Calculated properties

DFT-r2SCAN gives Zr2Ga3 in Fdd2 a single-axis rms displacement u_rms (Zr, 298 K) of 0.067 Å and a single-axis rms displacement u_rms (Ga, 298 K) of 0.079 Å.

DFT-r2SCAN predicts that YWN3 in Cmcm has a Fröhlich α (electrons) of 1.17, an electron-polaron binding energy E_b of 83 meV, a polaron effective mass m*_p (electron) of 1.0 m0, an α_h of 1.39, a hole polaron binding energy of 100 meV and a hole effective mass including the polaron correction of 1.6 m0.

DFT-r2SCAN gives RbEu(SO4)2 in C2/c (temperature: 300 K) a κ_L along a of 0.62 W/m-K, a κ_L along b of 1.5 W/m-K and a lattice thermal conductivity along the c axis of 1.4 W/m-K.

DFT-r2SCAN predicts that KSi2N3 in Cmc21 (temperature: 300 K) has a lattice heat conductivity of 44 W/m-K, an isotopically pure κ_ph of 45 W/m-K, a phonon thermal conductivity κ_ph in grains of size 100 nm of 19 W/m-K, a thermal diffusivity α (lattice only) of 19 mm²/s, a ρc_v of 2.30 MJ/(m³ K) and a heat-capacity-weighted anharmonic phonon linewidth as a percentage of frequency of 0.38.